First-principles data

According to PBEsol, ordered K0.5Na0.5TlI2 [P2/m, monoclinic] has a bulk elastic modulus of 16 GPa.